Computed values

| Formula | Symmetry | Theory | Result |
|---|---|---|---|
| orthorhombic B2IrLaRu2 | Cmmm | r2SCAN | d_NN(Ru–B) 2.20 Å; d_NN(Ir–B) 2.23 Å; La–La nearest-neighbor distance 3.00 Å |
| hexagonal Cs6P4W | P6_3mc | r²SCAN+rVV10 | d_NN(W–P) 2.31 Å; d_NN(Cs–P) 3.47 Å |
| hexagonal CsLaTe2 | P6_3/mmc | r²SCAN+rVV10 | d_NN(La–Te) 3.25 Å; d_NN(Cs–Te) 3.81 Å |
| orthorhombic Cr3V | Immm | r2SCAN | Cr–Cr nearest-neighbor distance 2.55 Å; d_NN(V–Cr) 2.55 Å |
| CaIrZnIn | C2/m | r2SCAN | d_NN(Ir–Zn) 2.55 Å; d_NN(Ir–In) 2.74 Å; d_NN(Ca–Ir) 2.97 Å |
| trigonal F6IrRb2 | P-3m1 | r2SCAN | d_NN(Ir–F) 1.95 Å; d_NN(Rb–F) 2.94 Å |
| NaTlZnF6 | P-31c | r2SCAN | d_NN(Zn–F) 2.03 Å; d_NN(Tl–F) 2.18 Å; d_NN(Na–F) 2.33 Å |
| Cs2TlIrBr6 | Fm-3m | r²SCAN+rVV10 | d_NN(Ir–Br) 2.50 Å; d_NN(Tl–Br) 3.05 Å; d_NN(Cs–Br) 3.93 Å |
| triclinic FMn4O7 | P1 | r²SCAN+U | d_NN(Mn–O) 1.82 Å; d_NN(Mn–F) 1.96 Å |
| triclinic C15H14N2O2S | P-1 | r²SCAN+rVV10 | d_NN(H–N) 1.02 Å; d_NN(C–H) 1.08 Å; d_NN(C–O) 1.23 Å; d_NN(C–N) 1.33 Å; C–C nearest-neighbor distance 1.38 Å; d_NN(C–S) 1.68 Å |
| hexagonal Cu6GaMn | P-6m2 | r2SCAN | Cu–Cu nearest-neighbor distance 2.55 Å; d_NN(Cu–Ga) 2.58 Å; d_NN(Mn–Cu) 2.58 Å |
| Na3PtGa3O8 | R-3m | r2SCAN | d_NN(Ga–O) 2.01 Å; d_NN(Pt–O) 2.02 Å; d_NN(Na–O) 2.37 Å |
| tetragonal HfMgSc4 | P4/mmm | r2SCAN | d_NN(Sc–Hf) 3.18 Å; d_NN(Sc–Mg) 3.22 Å |
| MgCoSn2 | Cmcm | r2SCAN | d_NN(Co–Sn) 2.63 Å; d_NN(Mg–Co) 2.79 Å |
| orthorhombic Ca2Po3Sr | Immm | r²SCAN+rVV10 | d_NN(Ca–Po) 3.24 Å; d_NN(Sr–Po) 3.31 Å |
| WRh3 | P63/mmc | r2SCAN | d_NN(W–Rh) 2.68 Å |